Simulation summary

- Be$_{3}$HgS$_{2}$Se$_{2}$ (space group Fmm2): r2SCAN+D3(BJ) orientationally averaged effective hole mass (harmonic average) 0.357 m₀, enthalpy of mixing ΔH$_{mix}$ from the P$\bar{4}$m2 end members Be$_{2}$SSe and Hg$_{2}$SSe 56.20 meV per atom
- ordered Ga$_{0.2}$Al$_{0.8}$N (space group I$\bar{4}$): r2SCAN+D3(BJ) (remark: doubtful) orientationally averaged effective hole mass (harmonic average) 0.643 m₀
- Ca$_{3}$SnS$_{4}$ (space group P4/mmm): DFT-PBEsol (remark: doubtful: the gap is so narrow that the bands may be inverted) orientationally averaged effective hole mass (harmonic average) 0.074 m₀
- Sr$_{2}$Au$_{2}$AsPO$_{8}$ (space group Amm2): hybrid DFT (HSE06) orientationally averaged effective hole mass (harmonic average) 1.163 m₀, G$_{VRH}$ 31.15 GPa, Young's modulus E in the Hill approximation 83.82 GPa, max. Γ phonon freq. (computed cell) 1021 cm^-1, Poisson's ratio from the Hill-averaged bulk and shear moduli 0.345, polycrystalline P-wave velocity 4.533 km/s
- CuCNSe (space group R3m): EV93 orientationally averaged effective hole mass (harmonic average) 0.575 m₀
- SrCa$_{4}$Bi$_{2}$O$_{2}$ (space group Pmm2): DFT-PBEsol orientationally averaged effective hole mass (harmonic average) 0.168 m₀, G$_{VRH}$ 31.76 GPa, Young's modulus E in the Hill approximation 79.25 GPa, max. Γ phonon freq. (computed cell) 420.6 cm^-1, enthalpy of mixing ΔH$_{mix}$ from the P4/mmm end members Sr$_{5}$Bi$_{2}$O$_{2}$ and Ca$_{5}$Bi$_{2}$O$_{2}$ 9.493 meV per atom, Poisson's ratio from the Hill-averaged bulk and shear moduli 0.248
- CaMgBiCl (space group R$\bar{3}$m): PBEsol+D3(BJ) orientationally averaged effective hole mass (harmonic average) 0.303 m₀, G$_{VRH}$ 22.79 GPa, Young's modulus E in the Hill approximation 58.35 GPa, single-crystal elastic constant C11 70.31 GPa, single-crystal elastic constant C12 35.05 GPa
- NaPt$_{2}$Se$_{3}$ (space group R$\bar{3}$m): DFT-PBEsol orientationally averaged effective hole mass (harmonic average) 0.641 m₀, G$_{VRH}$ 13.96 GPa, Young's modulus E in the Hill approximation 36.96 GPa, single-crystal elastic constant C11 87.62 GPa, single-crystal elastic constant C12 31.12 GPa